Calculated properties

Crystal; Space group; Case; Method; Remark; Result
CdGeI4; P-3m1; -; r2SCAN+rVV10; -; calculated band gap 2.2 eV
CaIr2P2; P3221; start: r²SCAN; GW (G₀W₀@r2SCAN); -; calculated band gap 0.6 eV
Ti12Co14Al33; R3m; -; r²SCAN; -; V/N 14 Å^3/atom
Rb2PdTeO5; Cmcm; -; HSE06; -; calculated band gap 3.3 eV
NiAlBO4; Pnma; neutral O vacancy; r2SCAN+U; -; ΔM_tot per vacancy 0.00 Bohr magnetons
Bi3Mn2SbSeS7; Cm; -; r2SCAN+rVV10; -; bulk modulus B0 36 GPa
KBeAs(11-22) surface; P63/mmc; -; r2SCAN+rVV10; -; surface formation energy 0.7 J m-2
YAl3I12; R3c; -; r2SCAN+rVV10; -; magnetic moment per atom 0.0 μ_B/atom
Ir3B(10-12) surface; P63/mmc; -; r²SCAN; -; WF 5.5 eV
Rb5K2Ag8V5O20; C2; -; r2SCAN+rVV10; -; "conduction-band density of states effective mass 1.97 m₀; hole DOS mass 2.46 m₀; minimum energy separation to the next conduction band for states near the CBM 0.15 eV; electron effective mass in the lightest direction 0.98 m₀; absolute CBM offset between spin channels 0.00 eV; energy separation to the next conduction band at the CBM 0.18 eV"
Al4P2I3Br3; I-4; -; PBE0; -; E_f -0.9 eV per atom
Mo3Ru(321) surface; Pm-3n; -; r²SCAN; -; WF 4.3 eV
V6Cu7Al; C2/m; (001) surface; RPBE; on (001), C next to Cu, O to Al and Cu; "RPBE energy barrier for dissociative chemisorption of CO2(g) 0.38 eV; dissociation barrier of adsorbed CO2 (RPBE) 0.55 eV; RPBE transition-state energy for CO2 dissociation 0.38 eV; DFT-RPBE energy of side-by-side CO2 dissociation products -0.27 eV"
Mg6Zn7InTe7Se7; R3; -; HSEsol; -; calculated band gap 1.2 eV
SrLaZnTaO6(011) surface; Pc; -; r²SCAN; -; surface formation energy 1.2 J m-2
2H delafossite silver aluminium oxide; -; -; HSE06; -; calculated direct band gap 4.09 eV
AgZn6AlTe2S6; Cm; -; r²SCAN; -; "density 4.60 g cm⁻³; energy relative to the most stable decomposition products 64 meV per atom; cohesion energy 3.14 eV per atom"
La2SnO; I-42d; (110) surface; r²SCAN; -; WF 3.0 eV
SrCaPd; Pnma; -; r²SCAN; -; calculated band gap 0.0 eV
dibarium germanate; C2/m; -; r²SCAN; -; "area-weighted mean surface energy from the Wulff construction 0.60 J m-2; surface area fraction of the dominant form on the equilibrium crystal shape 33 %; flatness of the minimum-surface-energy crystal shape 1.07; elongation of the Wulff shape 1.36; sphericity of the Wulff shape 0.88; energy of formation for a particle 5 nanometres in size -2.598 eV per atom"
Ba2BiV3O11; P21/c; -; r²SCAN; -; calculated band gap 3.4 eV
Ba2Nb7H2O8; I4/mmm; -; r²SCAN; -; bulk modulus B0 95 GPa
CsZn4Ga5Te3Se9; P1; (1-10) surface; r2SCAN+rVV10; -; surface formation energy 0.5 J m-2
ditantalum pentoxide(001) surface; C2/c; -; r²SCAN; -; surface formation energy 0.9 J m-2